Simulation summary

formula; symmetry; case; method; remark; result
tetragonal BaMn₂Sb₂ (barium manganese antimonide); I4/mmm; (101)-oriented surface, thickness t = 8.4 Å; DFT (LDA); not the ground state; "density of states within about 0.2 eV of the Fermi level 0.775 states/eV per atom; spin polarisation near the Fermi level 1.77 %; largest spin moment on one atom 2.489 μB"
rhombohedral AlInGa₂O₆ (aluminum indium gallium oxide); R3; -; WC; doubtful: it includes the strain energy of another functional's geometry; energy of formation -2.1 eV per atom
Sr3As4; Fdd2; (010) surface, 8.9 Å film; DFT-PBEsol; -; surface energy 0.6 J/m²
monoclinic Ge₃SiO₈; P2/m; -; DFT-PBEsol; -; energy of formation -2.0 eV per atom
hexagonal germanium(IV) oxide; -; -; DFT (LDA); -; highest zone-centre vibration of the computed cell 866.2 cm⁻¹
In₂Sb₂TeSe₅; -; freestanding sheet; DFT-PBE; -; "mean distance to the nearest neighbour 2.786 Å; height between the outermost atoms 6.929 Å; lattice constant a 4.065 Å; lattice constant b 7.061 Å; mean distance from Te to its 3 nearest neighbours 3.055 Å; mean distance from Se to its 3 nearest neighbours 2.797 Å"
tetragonal HfZr₂TiO₈ (hafnium zirconium titanium oxide); I-4; -; DFT-PBEsol; -; hole mass (harmonic mean over directions) 1.565 m_e
stage-1 LiC₆; -; (10-10)-oriented surface, thickness t = 11.2 Å; DFT (r2SCAN); -; density of states within about 0.2 eV of the Fermi level 0.258 states/eV per atom